Computed values

Compound & Space group & Method & Remark & Enthalpy of formation [eV atom⁻¹] & expt. \\
\hline
NbWS4 & Cm & SevenNet-0 (machine-learned potential) & doubtful: it includes the strain energy of another functional's geometry & -0.91 & - \\
ZrSnSe4 & P2/m & MACE-MPA-0 (machine-learned potential) & doubtful: it includes the strain energy of another functional's geometry & -0.78 & - \\
Ti3NbN4 & P4/mmm & DFT (PBE) & - & -1.55 & - \\
Mg3ZnCl8 & P1 & r2SCAN meta-GGA & - & -1.88 & - \\
YSc3AlInN6 & Pmm2 & PET-OMat-S (machine-learned potential) & - & -1.31 & - \\
TaW2N3 & P-62c & SevenNet-0 (machine-learned potential) & - & -0.43 & - \\
NbWSSe3 & Pm & DFT-LDA & doubtful: it includes the strain energy of another functional's geometry & -0.83 & - \\
WMoSe4 & Pmmn & optB88-vdW & - & -0.60 & - \\
TaNSe & P21/c & WC & doubtful: it includes the strain energy of another functional's geometry & -0.82 & - \\
Ti3F6Br4Cl2 & C2/m & PBE+D3(BJ) & - & -2.37 & - \\
HfTi4S5Se5 & P3m1 & DFT-LDA & - & -1.33 & - \\
YSc5N6 & C2/m & DFT (PBE) & - & -1.85 & - \\
MgZn2Cd2O5 & Cm & SevenNet-l3i5 (machine-learned potential) & - & -1.48 & - \\
MnP-type PdSi & - & DFT-LDA & - & -0.60 & formation enthalpy -57.8 kJ/mol \\
InBP2 & R3m & r2SCAN meta-GGA & doubtful: it includes the strain energy of another functional's geometry & 0.07 & - \\
BaSrO2 & P4/mmm & MACE-MPA-0 (machine-learned potential) & - & -2.68 & - \\